HSE06 on r²SCAN+rVV10 geometries gives a freestanding HfO$_2$ membrane with (112) faces and 7 cation layers, derived from the tetragonal P42/nmc polymorph (orientation given in the axes of a 3.6 × 3.6 × 5.2 Å cell, both faces clean) (remark: not checked against measurements; the film left that phase as it relaxed, and what it became depends on the search; the k-mesh can miss a band edge) an ionisation energy (face with the higher vacuum level) of 7.41 eV, an ionisation energy (face with the lower vacuum level) of 7.23 eV, an electron affinity (face with the higher vacuum level) of 2.04 eV, an electron affinity (face with the lower vacuum level) of 1.85 eV and a calculated band gap (counting any surface states) of 5.38 eV.